Computed values

Formula & System & Theory & Remark & Charge transition level above the a-La$_{2}$O$_{3}$ VBM for +2 → +1, at the fixed geometry of the initial charge state [eV] & Charge transition level above the a-La$_{2}$O$_{3}$ VBM for +1 → +2, at the fixed geometry of the initial charge state [eV] & Configuration coordinate displacement ΔQ for the +2/+1 transition [amu^½ Å] \\
\hline
V_O near the a-La$_{2}$O$_{3}$/a-SiO$_{2}$ interface & at a depth of 0.8 Å in amorphous La$_{2}$O$_{3}$ from interface 2, with 3 La and 1 Si nearest neighbors & HSE06 hybrid DFT & one site in one model; the defect moves or rebonds away from this site; a nearby site is lower; a lower state of another sort isn't counted; not converged with the cell's size; a lower structure may be missing; this method missed its lab check; includes rebonding & 4.73 & 2.37 & 22.8 \\